DFT results

We ran r2SCAN+rVV10 on the reaction Al-O + H2O → Al-OH + H-O of one molecule with one Al-O bond in amorphous phase of LaAlO3 (at one 1.78 Å bond picked as typical, with the attacked Al bonded to 4 O, and the leaving O to 2 Al and 1 La at angles of 114° and 122° to the bond, with the molecule beside it, before it reacts) (remark: a learned potential made the glass; other bonds change too) and found that its Bader charge of the attacked Al is 2.47 e, its Bader charge of the leaving O is -1.62 e, its Bader charge of the molecule's O is -1.34 e and its Bader charge of the transferred H is 0.64 e.

We ran r2SCAN+rVV10 on the reaction Al-O + H2 → Al-H + H-O of one molecule with one Al-O bond in amorphous phase of Zr2Al2O7 (at one 1.81 Å bond picked for a low transition state, with the attacked Al bonded to 5 O, and the leaving O to 1 Al and 2 Zr at angles of 101° and 125° to the bond, before the molecule comes) (remark: a learned potential made the glass) and found that its Bader charge of the attacked Al is 2.51 e and its Bader charge of the leaving O is -1.40 e.